Within HSE06 ΔSCF on r²SCAN geometries, an In atom (neighbours O at 2.09, 2.10, 2.14, 2.23, 2.26 and 2.51 Å; nearest metal Ga at 2.99 Å; 2.77 Å from the defect) at interstitial H (charge +1; as a hydroxyl; nearest metals Ga at 2.3 Å, Zn at 2.5 Å, Zn at 2.7 Å, In at 2.8 Å and In at 3.5 Å) in amorphous InGaZnO4 (cooled at 270 K/ps) (remark: not checked against measurements; a learned potential made the glass; includes a lasting rearrangement of the glass; without the cell's charged background, about 0.2 eV higher per unit of positive charge) is found to have an In 3d BE shift vs. mean In BE of the defect-free film of 0.02 eV.